Computed values

HSE gives CaFeTi2O6 (space group P4_2/nmc, no. 137) a calculated least direct gap of 1.78 eV.
HSE predicts that Cs3AsTe3 (space group C2/m, no. 12) has a calculated band gap of 1.89 eV.
r²SCAN predicts that Sr2Pt3AuGe4 (space group P-4m2, no. 115) has a unscreened plasma energy of free electrons of 4.76 eV, a least unscreened plasma energy over polarisations of 2.92 eV, a lowest plasmon of 13.73 eV, a plasmonic quality −ε1/ε2 at 633 nm of 0.70, a sunlight absorbed by an opaque piece of 36 % and a daylight through a 10 nm film of 37 %.
r²SCAN gives LaAu10Al2 (space group Fmmm) a states at Fermi level with spin-orbit coupling of 0.36 per eV per atom.
r2SCAN+rVV10 predicts that C6H9N3OS (space group P2_1/c, no. 14) has an energy above hull of 190 meV/atom, a cohesive energy of 4.55 eV/atom and a density of 1.51 g/cm³.
r²SCAN predicts that La4Au2O (space group Cmce, no. 64) has a width of hyperbolic range of 0.00 eV and a mean interband ε2 from 800 to 2500 nm of 33.
r2SCAN+U gives Tl5Pu3O12 (space group P-62m, no. 189) a sizes of spin moments (with spin-orbit coupling, Pu) of 1.54 μB and a net spin moment (with spin-orbit coupling) of 4.67 μB per formula unit.
r2SCAN+rVV10 gives Sr3Ir2Sb4 (space group C2/m, no. 12) an electrons per atom (filled shells, Ir 5d) of 8.3, a band centre from the Fermi level (filled shells, Ir 5d) of -2.87 eV, an electrons per atom (filled shells, Sb 5s) of 1.7, a band centre from the Fermi level (filled shells, Sb 5s) of -9.82 eV, an electrons per atom (filled shells, Sb 5p) of 3.9 and a band centre from the Fermi level (filled shells, Sb 5p) of -3.21 eV.